isolated neutral Na–Pd diatomic system, Φ = V/VC, with VC the bare-nucleus Coulomb repulsion, lowest electronic state found by scalar-relativistic r2SCAN (remark: not checked against measurements) → screening function (0.2 Å apart) 0.256, screening function (0.25 Å apart) 0.197, screening function (0.3 Å apart) 0.154, screening function (0.35 Å apart) 0.124, screening function (0.4 Å apart) 0.102, screening function (0.45 Å apart) 0.0836
bismuth ad-atom on a free-standing GaS sheet one layer thick by DFT-HSE06 (remark: such sites, shapes and spins missed their lab check) → net spin moment (charge -1) 2 μB, distance from the Bi atom to its nearest neighbour, Ga (charge -1) 2.70 Å, height of the Bi atom above the sheet's outer atomic plane (charge -1) 3.44 Å, Bader charge of the Bi atom (charge -1) -0.02 e
am-InGaZnO₄, O atom (bonded to 2 In, 1 Ga and 1 Zn; 3.54 Å from the defect) at interstitial H (charge -1; as H on metal; nearest metals Ga at 1.7 Å, Zn at 1.7 Å, Zn at 2.8 Å, Ga at 3.1 Å and Zn at 3.2 Å) by DFT-r2SCAN (remark: not checked against measurements; a learned potential made the glass; usually not the lowest form at this charge; without the cell's charged background, about 0.2 eV higher per unit of positive charge; with the core hole its sign may differ) → initial-state O 1s binding-energy shift (relative to its element's mean in the defect-free film) -0.42 eV, initial-state O 1s binding-energy shift (relative to the same atom without the defect) 0.01 eV
amorphous SiO2, one NO molecule, at one cell's lowest site, centred 3.19 Å from the nearest atom of the undisturbed glass, closest contact N to O 2.97 Å by r2SCAN+rVV10 (remark: not checked against measurements; a learned potential made the glass; the search can miss sites where the gas takes an electron or reacts) → solution energy (from the free gas, negative if bound) -0.34 eV, zero-point correction to the solution energy 0.02 eV
complex of one oxygen vacancy and 2 hydrogen atoms near the a-HfO₂/a-In₂O₃ interface, distance from interface 1 into the amorphous HfO₂: 1.0 Å by HISS (remark: one site in one model; shallow levels aren't counted; the passivant doesn't stay bonded at the defect) → stable charge across the gap of amorphous In2O3 4 e
initially bare Si(100), with buckled dimers (p(2×2)), after adding 10.2 Cl per nm², one impact of a neutral 25 eV Ar atom, incident along the normal, on a line that passes 1.55 Å from Cl 0.7 Å below the top and 1.81 Å from Cl 1.9 Å below the top, slab at 0 K, at the moment of the greatest force on the projectile by r2SCAN molecular dynamics (remark: one trajectory, not a mean) → force on the projectile 15.6 eV/Å, distance from the projectile to the nearest Cl atom 1.92 Å, depth of the projectile (below the host's highest atom, negative above it) 1.09 Å, kinetic energy of the projectile 11.11 eV
TeO₂ + O⁺ + 2e⁻ channel in the electron ionization of gas-phase TeO₃ by B2GP-PLYP-D3(BJ)//ωB97X-D3(BJ) (remark: not checked against measurements) → thermochemical threshold energy at 0 K 15.37 eV
a free-standing (010) film of 6 cation layers cut from polar orthorhombic (Pca21) Hf0.5Zr0.5O2, polar axis c, Hf and Zr in alternate planes, with 2 × (O replaced by NH) on each face per 27 Å² cell by r2SCAN+rVV10 (remark: not checked against measurements) → mean bond length of N bound to 4 cations (inside the film) 2.11 Å, mean Bader charge of N bound to 4 cations (inside the film) -1.63 e
gaseous CoCp(OH2), name: aqua(cyclopentadienyl)cobalt by ωB97X-D3(BJ) → Hirshfeld charge on the Co atom 0.07 e, Hirshfeld charge on the cyclopentadienyl ligand -0.30 e, Hirshfeld charge on the aqua ligand 0.24 e, Hirshfeld spin population on the Co atom 1.86, Hirshfeld spin population on the cyclopentadienyl ligand 0.11, Hirshfeld spin population on the aqua ligand 0.03
isolated slab with 4 metal-atom layers built from bulk ferroelectric Pca21 ZrO₂ in the (010) orientation, polar axis ∥ c, double-sided H₂O adsorption at 2 per 27 Å² per face by LDA on r2SCAN+rVV10 geometries (remark: not checked against measurements) → energy of the crystal that it was cut from relative to the bulk monoclinic (P21/c) phase 40.1 meV per cation
the gas-phase ion-pair formation e⁻ + PH2F → PHF⁺ + H⁻ + e⁻ by r2SCAN-D4//ωB97X-D3(BJ) (remark: not checked against measurements) → thermochemical threshold energy at 0 K 12.11 eV
amorphous oxide with a metal composition of In:Ga:Zn = 1:1:4, Ga atom (neighbours O at 1.85, 1.87 and 1.89 Å; H at 1.56 Å; nearest metal In at 2.83 Å; 1.56 Å from the defect) at an O vacancy holding one H (charge -1; as H on metal; the missing O was bonded to 1 Ga and 3 Zn; nearest metals Ga at 1.7 Å, Zn at 2.0 Å, Zn at 2.5 Å, Zn at 2.6 Å and Zn at 3.3 Å) by DFT-r2SCAN (remark: such values missed their lab check; a learned potential made the glass; it may ionize in a larger cell; metals trap two of the electrons, and in HSE06 such forms are almost never as stable as charge +1; includes a lasting rearrangement of the glass) → quadrupole coupling C_Q of ⁷¹Ga -24.1 MHz, field-gradient asymmetry η 0.40